Simulation summary

4H-silicon carbide, complex of a Be substitutional on Si and a N substitutional on C, 4H polytype, charge 0, spin 1/2, on the hexagonal site of C and the hexagonal site of Si, about Cs symmetry, nucleus: C with 4 Si at 1.88 to 1.89 Å, 2.98 Å from the atom with the most spin
functional: DD-PBE0 on HSE06 geometries
isotropic ¹³C hyperfine coupling a: 7.32 MHz
axial ¹³C hyperfine coupling b (A∥ = a + 2b): 4.28 MHz
net spin on the atom (in its Voronoi cell): 0.038 electrons